First-principles data

CCSD(T)//PBE0-D3(BJ) gives the gas-phase reaction Ga(triaz) → Ga + triaz (triaz: 1,3-diisopropyltriazenido) (remark: not checked against measurements; the program warned about an electronic state) a DH_298 (bond dissociation enthalpy) of 365.1 kJ/mol.

r2SCAN-D4//PBE0-D3(BJ) predicts that the gas-phase reaction WOBr4 → WOBr3 + Br has a DH_298 (bond dissociation enthalpy) of 225.9 kJ/mol.